Simulation summary

Compound & Symmetry & System & Functional & Remark & Result \\
\hline
trigonal NbW$_{3}$S$_{5}$Te$_{3}$ & P3m1 & As at the S position (site 3 of 5), 1 out of 15 & HISS & doubtful & density of electronic states g(E) within roughly 0.4 eV on either side of the Fermi level 0.283 states/eV per atom \\
orthorhombic CuMnZrS$_{4}$ & Imma & - & HSE06 & - & density of electronic states g(E) within roughly 0.4 eV on either side of the Fermi level 0.208 states/eV per atom; spin polarization near the Fermi level 96.98 %; maximum local spin moment 4.158 μB \\